- TiCuSiP [P4/nmm]: MACE-MPA-0 (machine-learned potential) E_form -0.6 eV per atom
- tetragonal FeRh₂Al₃ [P4/mmm]: DFT-PBEsol E_form -0.9 eV per atom
- Cu2SrSe2 [P-3m1]: DFT-PBEsol E_form -0.8 eV per atom
- trigonal MgSnSeTe [P3m1]: rVV10 E_form -0.5 eV per atom
- tetragonal Ga₃AsBi₂ [P4/mmm]: DFT-PBEsol E_form 0.1 eV per atom
- ScTiTaO6 [P-31c]: DFT-HSE06 (remark: doubtful: it includes the strain energy of another functional's geometry) E_form -3.3 eV per atom
- Sc6O [P-31m]: DFT (LDA) (remark: doubtful: it includes the strain energy of another functional's geometry) E_form -1.0 eV per atom
- Cs6RbKAu4P4 [Cm]: mBEEF (remark: doubtful: it includes the strain energy of another functional's geometry) E_form -0.6 eV per atom
- tetragonal V₂MoAl [P4₂/mmc]: DFT-r2SCAN E_form -0.2 eV per atom
- BeAu2F4 [I-42m]: DFT-PBEsol E_form -1.4 eV per atom
- tetragonal Li₈Ag [I4/mmm]: PET-OMAD-S (machine-learned potential) E_form -0.1 eV per atom
- monoclinic BaSnSb₂O₈ [C2/m]: rSCAN (remark: doubtful: it includes the strain energy of another functional's geometry) E_form -1.8 eV per atom